compound, symmetry, method, remark, formation energy [eV per atom]
La2YO3, P-3m1, LDA, -, -3.30
CdZn4Te5, R3m, LDA, doubtful: it includes the strain energy of another functional's geometry, -0.36
ordered Ba0.5Sr0.5Ga, P4/mmm, r²SCAN, -, -0.39
ordered Cs0.5Rb0.5O, C222_1, r2SCAN+D3(BJ)-ATM, -, -1.17
zirconium monogermanide (ZrGe), Fm-3m, GGA-PBEsol, -, -0.81
Y3LuO8, Cm, MACE-MPA-0 (machine-learned potential), -, -3.14
KNaCa2Br6, R3, HSE06, -, -2.10
barium diphosphate (Ba2P2O7), C2/m, LDA, doubtful: it includes the strain energy of another functional's geometry, -3.04